Calculated properties

[r2SCAN] Cl diffusion along the coincidence interface of Cu(111) with Ta-terminated WC-type TaN(0001), matched at 4:3 surface cells, rotated by 30°, TaN strained by -0.6% and -0.6% (remark: this method missed its lab check; an idealized interface; may depend on the cell's width): segregation energy referenced to the solute's lowest-energy site in bulk Cu (negative values favor segregation) = -1.17 eV
[r2SCAN] Mg diffusion along the Σ11 (113)[1-10] symmetric tilt grain boundary in fcc Cu (remark: this method missed its lab check): segregation energy referenced to the solute's lowest-energy site in bulk Cu (negative values favor segregation) = -0.24 eV